Cd5SSe4 [I-4m2], (100) surface, 6.4 Å film by r2SCAN+rVV10 => ionization potential 5.87 eV
Ga3NPAs [#44], (010) surface plane, 7.4 Å film by PBEsol => surface energy σ 0.70 J/m2
FeMn7 [#225], neutral Mn vacancy defect (Vac_Mn) (next to 12 Mn), 32-atom cell by PBEsol+DMFT => largest long-lived d-shell local moment in the paramagnetic state 0.667 μB, highest instantaneous on-site magnetic moment of the d electrons 2.145 μB
PbO2 [Pnma], (100) surface, 8.1 Å film by HSEsol+SOC => CBM depth below vacuum 7.11 eV